Simulation summary

GeBi$_2$Sb$_2$Te$_7$ in #156, Pb-on-Bi substitution (Pb$_\text{Bi}$) (site 1 of 2), 1 of 6 replaced by LDA → calculated widest gap near the Fermi level 0.209 eV, calculated gap between filled and empty levels 0.000 eV